Compound & Symmetry & System & Theory & Volume [Å³/atom] \\
\hline
B8N6PAs & Pmm2 & at 4.5 GPa & PBE+D3(BJ) & 9.6 \\